Q: What does HSE06 ΔSCF give for a Si atom (bonded to 4 Si at 2.34 to 2.37 Å; 3.8 Å from the defect's centre; 6.5 Å into the Si from the other interface) at a Si vacancy (charge 0; 8.6 Å into the Si from the interface) in a stack of SiO2 on (110)-oriented Si (remark: atoms' shifts narrowly missed their lab check; one small model of the interface; the frozen core made Si's shifts 12% too large in test molecules)?
A: The core-level Si 2p binding-energy shift (relative to the same atom without the defect) is -0.10 eV.

Task: estimate the PBEsol ΔSCF on HSE06 geometries result for a Si atom (bonded to 4 C at 1.79 to 1.96 Å; 1.8 Å from the defect's centre; 1.4 Å into the 4H-SiC from the interface at the C face (000-1) of 4H-SiC) at a C dangling bond (backed by three Si) (charge -1; 0.9 Å into the 4H-SiC from the interface at the C face (000-1) of 4H-SiC) in a stack of SiO2/4H-SiC structure (polar faces) after nitridation (remark: atoms' shifts narrowly missed their lab check; one small model of the interface; the frozen core made Si's shifts 12% too large in test molecules).
Answer: core-level Si 2p binding-energy shift (relative to the same atom without the defect) -0.87 eV, initial-state part of the Si 2p shift (relative to the same atom without the defect) -0.84 eV and final-state (screening) part of the Si 2p shift (relative to the same atom without the defect) -0.03 eV